ordered Ga0.125Al0.875N (Cm)
functional: HSE06 hybrid DFT
calculated E_gap: 5.23 eV

Cs8NaAu6 (R-3)
functional: r2SCAN meta-GGA
average volume per atom: 44.8 Å³/atom

BeCdSn2P4 (I-4)
functional: HSE06 hybrid DFT
calculated smallest direct band-gap energy E_g,dir: 1.61 eV
volumetric mass density: 4.47 g/cm3
ΔE vs. competing phases: 35 meV atom⁻¹

AgZnGaSe3 (C2221), temperature: 600, bands: hse06, carriers: electrons, doping: 19
functional: strained cells' levels (r2SCAN, without spin-orbit coupling)
electron deformation potential: 5.8 eV

Cu2ZnGeTeS3 (P1), temperature: 900, bands: hse06, carriers: electrons, doping: 19
functional: strained cells' levels (r2SCAN, without spin-orbit coupling)
electron deformation potential: 5.2 eV

A15 V3Au
functional: r2SCAN meta-GGA
formation energy from the elements: -0.12 eV per atom

α-Bi2O2(SeO3)
functional: r2SCAN+rVV10
volumetric mass density: 7.61 g/cm3
ΔE vs. competing phases: -52 meV atom⁻¹
cohesion energy: 4.01 eV per atom

zirconium silicon selenide (P4/nmm)
functional: r2SCAN+rVV10
volumetric mass density: 5.94 g/cm3
ΔE vs. competing phases: -110 meV atom⁻¹
cohesion energy: 5.74 eV per atom
N(E_F): 0.10 per eV per atom
measured: density = 5.98 g/cm³ (tetragonal, X-ray density)

BaCuCdF7 (P21/c)
functional: r2SCAN+U
maximum on-site magnetic moment: 1.21 μ_B
magnetic polarization J: 0.00 T
ferromagnetic stabilization energy relative to the lowest competing magnetic order: -1 meV per magnetic atom

TiSi2O6 (C2/c)
functional: HSE06 hybrid DFT
calculated smallest direct band-gap energy E_g,dir: 5.26 eV

Sc2NCl2 (P-3m1), (0001) surface
functional: r2SCAN+rVV10
WF: 4.40 eV

BiHg2I2 (P21/c)
functional: r2SCAN+rVV10
modulus of rigidity (G): 6 GPa
Young's modulus E: 16 GPa

WRu3 (P63/mmc)
functional: r2SCAN meta-GGA
transport spin polarization (negative if minority spins dominate): 0.00 %
minimum directional plasma frequency: 4.73 eV
largest plasma energy ħω_p along any direction: 6.41 eV
resistivity–mean free path product: 7.3 10⁻¹⁶ Ω m²
ρλ figure of merit along the optimum axis: 5.0 10⁻¹⁶ Ω m²
resistivity times electron mean free path along the axis where the product is largest: 9.7 10⁻¹⁶ Ω m²

Pd3CuGa4 (R3)
functional: isotropic Eliashberg theory in r2SCAN
isotropic Eliashberg T_c (r2SCAN): 0.0 K

SnO(SO4) (C2/c)
functional: the Bethe-Salpeter equation (on r2SCAN's bands, from G0W0's gap)
calculated excitation energy of the lowest bright exciton (using the G0W0 quasiparticle gap): 5.28 eV

lead-tin yellow type I (Pb2SnO4) (P42/mbc)
functional: DD-r2SCANH with spin-orbit coupling
calculated E_gap: 3.84 eV